Simulation summary

* RhPt3In (space group Cmcm), (001) surface, 5.9 Å film: r²SCAN mean distance to the nearest neighbour 2.734 Å, distance between the film's outermost nuclei 4.413 Å, shortest distance between two atoms 2.705 Å
* La<sub>2</sub>Fe<sub>4</sub>AsPN<sub>2</sub> (space group Amm2): PBEsol (remark: doubtful: it relaxed to a cell whose proportions differ from the given one's by over 8%) density of states within about 0.4 eV of the Fermi level 0.758 states/eV per atom, shear modulus (Hill average) 93.47 GPa, Young's modulus (Hill average) 236.3 GPa, highest zone-centre vibration of the computed cell 804.8 cm⁻¹, largest spin moment on one atom 0.320 μB, energy of mixing from LaFe2PN and LaFe2AsN in the Cmcm structure 1.877 meV/atom
* Li<sub>3</sub>H<sub>3</sub>N<sub>2</sub> (space group Pm), neutral native N interstitial, 32-atom simulation cell: LDA net spin moment of the cell 1 μB, largest spin moment on one atom 0.441 μB
* La<sub>2</sub>Pd<sub>6</sub>Zn (space group P-3m1): LDA density of states within about 0.2 eV of the Fermi level 0.260 states/eV per atom